Calculated properties

We ran transition-state theory on rev-vdW-DF2//r2SCAN+rVV10 on the reaction Ru(tmm)(CO)3 → C7H5O3Ru* + H* (by C-H scission; Ru(tmm)(CO)3 = tricarbonyl(trimethylenemethane)ruthenium) at a full inhibitor layer of octylphosphonic acid (bound by OctPO3H2 → PC8H18O3* + ½ H2; 5.7 per nm²), less one molecule per cell, on clean (0001) surface of ruthenium (1.57 nm² supercell, gas pressure 10 Pa) (remark: not checked against measurements; from a constrained structure, not a true saddle; the reference layer relaxed to a lower form; with estimated vibrations) and found that its Arrhenius parameter E_a for the rate constant from the adsorbed state at 250 °C is 3.63 eV, its log10[k(250 °C)/s⁻¹] for the adsorbed precursor state reacting is -22.5 and its log10 of the reaction probability at 250 °C is -35.9.

We ran transition-state theory on r2SCAN+rVV10 on the reaction O-H* + GaMe3 → O-GaMe2* + CH4 (GaMe3 = trimethylgallium) at a full inhibitor layer of (dimethylamino)trimethylsilane (bound by SiMe3(NMe2) + H* → SiC3H9* + C2H7N; 2.5 per nm²), less one molecule per cell, on non-crystalline HfO2 with 6.7 surface OH groups per square nanometer (1.19 nm² supercell, gas pressure 10 Pa) (remark: not checked against measurements; one patch of a glass that a learned potential made; with estimated vibrations) and found that its Arrhenius parameter E_a for the rate constant from the adsorbed state at 250 °C is 0.32 eV, its log10 of the frequency factor for reaction of the adsorbed molecule in s⁻¹ at 250 °C is 13.1, its log10[k(250 °C)/s⁻¹] for the adsorbed precursor state reacting is 10.0, its log10 of the reverse rate constant in s⁻¹ at 250 °C is -6.2, its −k_B d ln k_des/d(1/T) of the gaseous product at 250 °C is 0.15 eV and its log10 of the product desorption prefactor in s⁻¹ (250 °C) is 12.6.

We ran transition-state theory on r2SCAN+rVV10 on the reaction [C7H5O2]* + MoO2Cl2 → Cl* + [C7H5O2]MoO2Cl at a full inhibitor layer of benzoic acid (bound by PhCOOH + OH* → C7H5O2* + H2O; 3.4 per nm²) on amorphous SiO2 with 4.1 OH per nm² (1.45 nm² cell, gas at 10 Pa) (remark: not checked against measurements; a higher saddle may lie on the way; from a constrained structure, not a true saddle; one patch of a glass that a learned potential made; the slab has a lower form; with estimated vibrations) and found that its Arrhenius parameter E_a for the rate constant from the adsorbed state at 400 °C is 1.45 eV.

When the reaction Ta(NtBu)(NMe2)3 → Ta(NtBu)(NMe2)2* + NMe2* (Ta(NtBu)(NMe2)3 = (tert-butylimido)tris(dimethylamido)tantalum) at a full inhibitor layer of (dimethylamino)trimethylsilane (bound by SiMe3(NMe2) → SiC5H14N* + ½ H2; 2.0 per nm²), less one molecule per cell, on bare Mo(110) (1.54 nm² cell, gas at 10 Pa) is calculated with transition-state theory on optB88-vdW//r2SCAN+rVV10 (remark: not checked against measurements; with estimated vibrations), the Arrhenius parameter E_a for the rate constant from the adsorbed state at 250 °C is 0.79 eV, the log10[k(250 °C)/s⁻¹] for the adsorbed precursor state reacting is 5.5, the log10 of the reverse rate constant in s⁻¹ at 250 °C is 7.9 and the log₁₀ of the forward reaction rate per surface site (s⁻¹) at 250 °C, back reaction ignored is 4.1.